Calculated properties

Formula & Space group & System & Functional & Remark & Ionisation energy [eV] \\
\hline
Mg$_{2}$Cd$_{2}$S$_{3}$Te(11$\bar{2}$0) & P3m1, no. 156 & slab thickness = 8.4 Å & r2SCAN+D3(BJ) & - & 5.77 \\
Ra$_{2}$MgF$_{6}$(100) & I4/mmm, no. 139 & slab thickness = 4.1 Å & DFT-PBEsol & - & 7.88 \\
TiMo2S5Se & - & sheet & DFT-HSE06 & doubtful & 6.38 \\
BaCaZnP$_{2}$(100) & Cmc2$_{1}$, no. 36 & slab thickness = 8.3 Å & optB88-vdW & - & 3.69 \\
LiEuO$_{2}$(100) & Pnma, no. 62 & slab thickness = 5.6 Å & DFT-r2SCAN & - & 4.25 \\
ordered GaSe$_{0.5}$S$_{0.5}$ & - & iodine-for-selenium substitution (I$_{Se}$) in a sheet, substituted fraction x = 1/8 & DFT-r2SCAN & doubtful & 4.62 \\
ordered In$_{0.5}$Ga$_{0.5}$Bi(110) & I$\bar{4}$2d, no. 122 & slab thickness = 4.6 Å & BEEF-vdW & - & 4.56 \\
BeCdHgS$_{3}$(11$\bar{2}$0) & P3m1, no. 156 & slab thickness = 7.8 Å & DFT-r2SCAN & - & 6.11 \\
Y$_{2}$ScInN$_{4}$(110) & Pmm2, no. 25 & slab thickness = 8.4 Å & DFT-r2SCAN & - & 3.37 \\
CoAsTe(001) & P2$_{1}$3, no. 198 & slab thickness = 14.8 Å & DFT-PBEsol & - & 4.78 \\
NaAcTe2 & - & (11-20) film, about 9 Å thick ({110} on the underlying cubic axes), with La for the outermost Ac & DFT-HSE06 & - & 5.12 \\
LiLaAg2P2 & - & (10-10) film, about 15 Å thick (on the ordered crystal's own axes) & DFT-r2SCAN & - & 4.61 \\